{"compound": "tetragonal BaCdGaGe2", "space_group": "I-4m2", "method": "AM05", "remark": "doubtful: it includes the strain energy of another functional's geometry", "energy of formation [eV/atom]": -0.4}